First-principles data

platinum (Pt), (311) surface plane, 5.9 Å film | BEEF-vdW | work function 6.1 eV [measured: Pt (Fm-3m): work function = 5.4 eV]
CaAuF$_4$ [I4/mcm], Vac$_\text{F}^{×}$, 24-atom cell | HSE03 (remark: doubtful: the average over energy may be far from the value at the Fermi level itself, and can even change the other way) | density of states N(E) averaged over approximately E$_F$ ± 0.4 eV 0.334 states/eV per atom
(101) Sc$_5$PtAu$_4$ surface [P4/mmm], 9.9 Å film | HSE03 | density of states N(E) averaged over approximately E$_F$ ± 0.2 eV 0.492 states/eV per atom
(311) L12 PtNi$_3$ surface [Pm-3m], 4.3 Å film | HSE06 (remark: doubtful) | total magnetic moment per atom 0.9 Bohr magnetons per atom
Hf2TiSe4Te2 [Cm] | rev-vdW-DF2 (remark: doubtful: it includes the strain energy of another functional's geometry) | formation energy from the elements -1.1 eV atom⁻¹
BaBi$_2$O$_4$ [R-3m], nanosheet, 1 layer | SevenNet-0+D3(BJ) (machine-learned potential) | cleavage energy E$_{cl}$ 0.4 J/m^2
(101) KRh$_2$P$_2$ surface [I4/mmm], 11.1 Å film | HSE06 | work function 4.5 eV
Mn8CN [Fm-3m] | HSE06 | theoretical energy band gap 0.0 eV
CdSnZn2Te4 [I-4] | HSE06 | length of lattice vector a 6.582 Å | cell length c 12.71 Å | density ρ 5.262 g/cm^3 | average nearest-neighbor distance 2.748 Å | min. internuclear distance 2.669 Å
TiTa$_3$Co$_8$ [P-4m2], Sn$_\text{Ta}$ (next to 12 Co and 4 Ta), 1 in 6 | optB88-vdW (remark: doubtful: it includes the strain energy of another functional's geometry) | ΔE$_{sub}$ 0.8 eV
AlBAs2 [P1], neutral H interstitial, 24-atom cell, from the pure elements | r2SCAN | defect formation energy 1.5 eV
(110) CrIr$_2$Zn surface [P4/mmm], 5.8 Å film | PBEsol (remark: doubtful) | density of states N(E) averaged over approximately E$_F$ ± 0.2 eV 0.970 states/eV per atom | spin polarization ratio near the Fermi energy 22.20 % | maximum atom-resolved spin moment 1.729 μB
La$_2$Pt$_4$AlSi$_3$ [C222], Si$_\text{i}^{×}$, 30-atom cell | HISS | density of states N(E) averaged over approximately E$_F$ ± 0.4 eV 0.333 states/eV per atom
V$_8$Ga$_4$BC$_3$ [R3m] | PBEsol | atomic volume 12 Å³/atom
ZrTi$_2$Al$_5$ [C2/m], Vac$_\text{Zr}^{×}$, 32-atom cell, from the pure elements | BLYP (remark: doubtful: it includes the strain energy of another functional's geometry) | defect formation energy 1.8 eV
(110) Sr$_2$RuH$_6$ surface [Fm-3m], 10.6 Å film | r2SCAN | electron affinity (EA) 1.7 eV
Fe4Pd4Ni [I4/mmm], (100) surface, 8.0 Å film | HSE06 (remark: doubtful: the cells may be in different spin or electronic states, so their differences needn't come from the stated change) | density of states N(E) averaged over approximately E$_F$ ± 0.2 eV 0.315 states/eV per atom | spin polarization ratio near the Fermi energy -39.58 %
(110) VPd surface [Pnma], 7.9 Å film | r2SCAN (remark: doubtful: the cells may be in different spin or electronic states, so their differences needn't come from the stated change) | γ$_{surf}$ 2.2 J/m^2
Zn$_3$Mo$_2$O$_9$ [P2$_1$/m], vanadium at the zinc position (site 2 of 3), 1 in 6 | optPBE-vdW | total spin moment m$_s$ of the cell 3.001 μB | maximum atom-resolved spin moment 2.170 μB
La5GaSe4 [I4/m], Br substituting for Se, 1 in 12 | r2SCAN+SOC | density of states N(E) averaged over approximately E$_F$ ± 0.4 eV 0.483 states/eV per atom
FrLuS$_2$ [P6$_3$/mmc] | r2SCAN | theoretical min. direct gap 2.840 eV
Ca2PdNiAs4 [Pm] | r2SCAN | atomic volume 20 Å³/atom
germanium carbide (GeC) [Cmc2$_1$] | SCAN | theoretical energy band gap 2.3 eV
Ti$_2$Co$_4$Al$_3$ [P-3m1] | HSE06 | density of states N(E) averaged over approximately E$_F$ ± 0.4 eV 0.218 states/eV per atom | spin polarization ratio near the Fermi energy 71.21 % | maximum atom-resolved spin moment 1.690 μB
InAl$_4$P$_2$As$_3$ [Imm2], Mg$_\text{Al}$ (site 1 of 4), 1 in 12 | r2SCAN | ΔE$_{sub}$ 0.9 eV
Sc$_2$HfP$_2$ [P4/mbm], Se$_\text{P}$, 1 in 16 | TASK | density of states N(E) averaged over approximately E$_F$ ± 0.4 eV 0.596 states/eV per atom
(100) CdSn$_4$Te$_5$ surface [I4], 9.8 Å film | PBEsol | ionisation energy 4.2 eV
Cd$_4$SeTe$_3$ [Pm], Vac$_\text{Cd}^{×}$ (site 6 of 8), 32-atom cell | HSE06 (remark: doubtful: the run may have ended in a false, metastable or unconverged electronic or spin state) | theoretical largest energy gap near the Fermi level 1.259 eV | theoretical E$_{LUMO}$ − E$_{HOMO}$ 0.000 eV
MgAl$_2$S$_2$Se$_2$ [P1] | PBEsol | electron effective mass m* 0.33 m₀
RbNa5As2 [Immm] | MACE-MPA-0 (machine-learned potential) | G$_{VRH}$ 7.80 GPa | E$_{VRH}$ 20.25 GPa | Poisson's ratio (Voigt–Reuss–Hill average) 0.299 | longitudinal wave velocity of the polycrystalline aggregate 3.479 km/s | shear sound speed (polycrystalline) 1.864 km/s | θ$_D$ from elastic constants 194.4 K
TaSi$_2$C$_3$ [Cm], Ta$_\text{Si}^{×}$ (site 3 of 4), 36-atom cell, from the pure elements | r2SCAN | defect formation energy 0.5 eV
(11-20) MgZn$_2$SSe$_2$ surface [P3m1], 4.0 Å film | LDA | ionisation energy 6.2 eV